compound	system	method	remark	+2/0 CTL referenced to the VBM of amorphous In3GaZn2O8 [eV]
O vacancy decorated with 2 H atoms near the amorphous HfO2/amorphous In3GaZn2O8 interface	0.5 Å into the amorphous In3GaZn2O8 from interface 2	HISS	one site in one model; one charge is only metastable; the glass itself may hold the carrier; the same calculation in HSE06 missed its lab check	3.58